Calculated properties

With transition-state theory on HSE06-D3(BJ)//r2SCAN+rVV10, we obtain for the reaction H(g) + NH2* → NH* + H2(g) (abstraction by a radical) at a surface C atom on (111) surface of diamond covered with hydrogen except at the reaction site (neighbouring C capped by H, 0.88 nm² simulation cell) (remark: r2SCAN+rVV10 missed its lab check on barriers) a log10 of the reaction rate per free site in s⁻¹ from the gas at 1 Torr and 700 °C of 3.3, a log10 of the reaction rate per free site in s⁻¹ from the gas at 1 Torr and 900 °C of 3.6 and a log10 of the reaction rate per free site in s⁻¹ from the gas at 1 Torr and 1100 °C of 3.9.
With HSE06-D3(BJ)//r2SCAN+rVV10 with a CCSD(T) cluster correction, we obtain for the etch step (*Ge)SiH(OH)2 + HCl(g) → *GeH + SiHCl(OH)2(g) (HCl breaking the last Si-Ge back bond) on H-terminated Ge(111) (one H per surface Ge atom) (supercell cross-section 1.25 nm²) (remark: r2SCAN+rVV10 missed its lab check on barriers) a forward barrier from the adsorbed state of 1.48 eV, a barrier height relative to the separated reactants of 1.19 eV and a reverse activation barrier with respect to the adsorbed final state of 2.10 eV.
With HSE06 on r2SCAN geometries, we obtain for a Ga atom (bonded to 5 O; to 4 O without the defect; 3.49 Å from the defect) at interstitial H (charge -1; as a hydroxyl; nearest metals Zn at 2.6 Å, Zn at 2.7 Å, In at 3.0 Å, Ga at 3.5 Å and In at 3.8 Å) in amorphous InGaZnO4 of low density (4.75 g/cm³) (remark: such values missed their lab check; a learned potential made the glass; the structure isn't a minimum in HSE06; metals trap two of the electrons, and in HSE06 such forms are almost never as stable as charge +1; includes a lasting rearrangement of the glass) a ⁷¹Ga C_Q of -20.3 MHz.
With r2SCAN+rVV10 with HSE06 band edges, we obtain for Sb incorporated on the Bi sublattice ($\mathrm{Sb_{Bi}}$) in rhombohedral bismuth(III) telluride in R$\bar{3}$m (atoms exchanged with reservoirs of the pure elements) (remark: not checked against measurements) a ΔH$_{f}$ (E$_{F}$ = E$_{VBM}$ + E$_{g}$/2) of 0.35 eV and a preferred defect charge q with the electron chemical potential at mid-gap of 0.00 e.
Calculations on a shorted capacitor of polar (Pca21) Hf0.5Zr0.5O2 (001) between Ti-ended TiN(111) electrodes (8 cation planes thick, ordered alloy, rock-salt TiN strained to fit the film, abrupt single-domain model, polarization counted from cubic fluorite, with 1/2 O added and 1/2 H added for each outermost cation at its top interface, polarized toward the top interface) with PBEsol on r2SCAN+rVV10 geometries (remark: not checked against measurements; the reference film became distorted at an interface; includes any change in the interface's reconstruction) yield an interface hydroxylation energy vs. O$_{2}$ and H$_{2}$ at 0 K, without corrections of -5.84 eV per OH added.
With r2SCAN, we obtain for Zn on Al's site at the Al core of the 30° Shockley partial in cubic aluminium phosphide (AlP) in F$\bar{4}$3m (Burgers vector 1/6⟨112⟩, line along ⟨110⟩, glide plane (111), core structure: glide set, with its core atoms paired along the line, one defect per 15.5 Å of line) (remark: not checked against measurements; includes the potential of a charged line, which depends on the cell) a Fermi level above the bulk VBM at which the defect at the core changes between charge states +1 and -1 of 1.63 eV.
With r2SCAN + transition-state theory with a kT/h prefactor, we obtain for a Si dangling bond (backed by two Ge and one Si) near the interface of HfO2/SiO2 on Si0.75Ge0.25(001) strained to Si (0.6 Å into the Si0.75Ge0.25 from interface 4, the lower (001) face of Si0.75Ge0.25 against SiO2, total charge 0, reaction: Si-H + H2O → Si-OH + H2) (remark: one path at one site in one model; not checked against measurements) a log10 k$_{f}$ (k$_{f}$ in s⁻¹, ZPE-corrected) at 125 °C of -5.1, a log10 k$_{f}$ (k$_{f}$ in s⁻¹, ZPE-corrected) at 400 °C of 2.5, a log10(k$_{rev}$/s⁻¹) with zero-point energy correction at 125 °C of -8.9 and a log10(k$_{rev}$/s⁻¹) with zero-point energy correction at 400 °C of 0.3.
With HSE06, we obtain for La incorporated on the Hf sublattice ($\mathrm{La_{Hf}}$) in orthorhombic hafnium dioxide (HfO$_{2}$) in Pca2$_{1}$ (charge +2, spin 3/2, about C1 symmetry, nucleus: Hf with 7 O at 2.01 to 2.21 Å, 2.19 Å from the atom with the most spin) (remark: a lower, rearranged state exists; the ground state is unsure; the defect's images may have set the spin's place; the electron may be partly the host's own; the isotropic part lacks core polarization) an isotropic hyperfine coupling constant of ¹⁷⁷Hf of -10.4 MHz and an axial part (A∥ − A$_{iso}$)/2 of the ¹⁷⁷Hf hyperfine tensor of -0.25 MHz.
With r2SCAN+rVV10, we obtain for silicon-doped, cation-deficient Al$_{0.75}$Sc$_{0.25}$N, hexagonal BN-like polymorph with planarity enforced, 6.25% dopant and 2.08% compensating vacancies on cation sites (lattice-matched in plane to wurtzite (0001), biaxially strained by -1%, one SQS supercell (Al$_{32}$Sc$_{12}$Si$_{3}$N$_{48}$)) a volume per cation site of 19.96 Å³, an axial ratio of 1.433 and a mean biaxial stress (tension positive) of -30.7 GPa.
Calculations on an I atom (in I3Ti; bonded to Ti) of reacted TiI4 (split into I3Ti (on O and Zr) and I (on Zr)) on bare monoclinic ZrO2(-111) (coverage 0.75 per nm²) with PBEsol ΔSCF on r2SCAN+rVV10 geometries (remark: not checked against measurements; other products may be lower) yield a core-level I 3d5/2 binding-energy shift (relative to I bonded to Ti in gaseous titanium tetraiodide) of -2.17 eV.
Calculations on Sb incorporated on the Ga sublattice ($\mathrm{Sb_{Ga}}$) in CuAu-I ordered InGaAs$_{2}$ in P$\bar{4}$m2 (M$_{tot}$ = 0 μ_B at q = +2, M$_{tot}$ = 1 μ_B at q = +1) with r2SCAN yield a mass-weighted structural difference ΔQ = (Σ m$_{i}$ ΔR_i²)^½ between charge states +2 and +1 of 2.46 amu^½ Å and a maximum ionic displacement between the +2 and +1 charge states of 0.12 angstrom.
With HSE06 ΔSCF on r2SCAN geometries, we obtain for the nearest metal to an H on metal at an O vacancy holding two H (charge 0) in amorphous In-Ga-Zn-O (In:Ga:Zn = 2:1:1) (remark: not checked against measurements; a learned potential made the glass; some sites include a lasting rearrangement of the glass) an In 3d core-level binding energy shift relative to the In average in the defect-free film (maximum over 8 sites where the atom is In) of 0.68 eV, an intersite spread in the chemical shift of the In 3d photoelectron binding energy (1σ, restricted to the 8 sites where that atom is In) of 0.23 eV, a mean In 3d binding-energy shift of the 5 sites coordinated by 4 O and 1 H, referenced to the mean for In in the defect-free film of 0.29 eV and a mean In 3d binding-energy shift of the 3 sites coordinated by 5 O and 1 H, referenced to the mean for In in the defect-free film of 0.09 eV.
Calculations on an M-phase (P21/c) ZrO$_{2}$ (111) film with 6 layers of metal ions and vacuum on both sides (Zr-site Y doping in the second metal layer, 2 Y and 1 vacant O site per 49 Å² of film, uncapped) with r2SCAN on r2SCAN+rVV10 geometries (remark: the same calculation in r2SCAN+rVV10 missed its lab check) yield an energy change on moving Y from the middle of the film to this layer (negative if favorable) of -0.556 eV per Y.
With DD-r2SCAN, we obtain for Ni on Si's site in Si2N2O in Cmc21 (net spin 4 μB at charge 0 and 3 μB at charge -1) (remark: the spin is unsure; such values missed their lab check) a vertical luminescence energy for conduction-band electron capture, initial defect charge 0 of 5.13 eV, an E$_{opt}$ (vertical), electron photoionization to the conduction band from charge -1 of 7.04 eV, a vertical optical emission energy, defect to valence band, charge -1 before capture of 1.01 eV and a vertical hole photoionization energy of the defect in charge state 0 of 2.92 eV.
With LAK ΔSCF on r2SCAN geometries, we obtain for an O atom (of a hydroxyl; neighbours In at 2.08 Å (which has 5 O), In at 2.24 Å (6 O); H at 0.990 Å; 0.99 Å from the defect) at interstitial H (charge -1; as a hydroxyl; nearest metals In at 2.6 Å, In at 2.6 Å, In at 3.0 Å, In at 3.0 Å and Ga at 3.2 Å) in amorphous InGaO_x (In/Ga = 3/1) (remark: a learned potential made the glass; it may ionize in a larger cell; metals trap two of the electrons, and in HSE06 such forms are almost never as stable as charge +1; includes a lasting rearrangement of the glass; without the cell's charged background, about 0.2 eV higher per unit of positive charge) an O 1s BE shift vs. mean O BE of the defect-free film of 1.04 eV.
Calculations on the gas-phase protolysis MoCl2F4 + HCl → MoCl3F3 + HF with ωB97M-V//ωB97X-D3(BJ) (remark: this method missed its lab check on activation energies) yield a Δ‡H at 298 K (singlet PES, referenced to separated reactants) of 81.4 kJ/mol.